Calculated properties

ordered Hf$_{0.2}$Zr$_{0.8}$Fe in P4/mmm, No. 123; r2SCAN meta-GGA; average QTAIM charge of Hf: 1.24 e; average QTAIM charge of Zr: 1.23 e; average QTAIM charge of Fe: -1.24 e
Y2CoO5 in Pnma; r2SCAN+U; product of resistivity and electron mean free path along the least favourable axis: 642 ×10⁻¹⁶ Ω m²; spin polarization of the current: 100 %